Formula  Space group  Case  Theory  Result
molybdenum diselenide  C2/m  +0.75% (100) biaxial strain  LDA  ΔE vs. the undeformed cell 1.374 meV atom⁻¹; mean in-plane stress (negative in compression) 1.462 GPa
beta-PbO2  P42/mnm  +0.5% biaxial strain in the (110) plane  MACE-MPA-0 (machine-learned potential)  ΔE vs. the undeformed cell 0.668 meV atom⁻¹; mean in-plane stress (negative in compression) 1.422 GPa
tetradymite-type Sb2SeTe2  R-3m  +3.6% shear strain between [1-100] and [0001]  rev-vdW-DF2  ΔE vs. the undeformed cell 2.698 meV atom⁻¹; τ 0.705 GPa
Ba₂MnP₂O₈  C2/m  -1.6% (001) biaxial strain  CHGNet 0.3.0 (machine-learned potential)  ΔE vs. the undeformed cell 3.160 meV atom⁻¹; mean in-plane stress (negative in compression) -1.872 GPa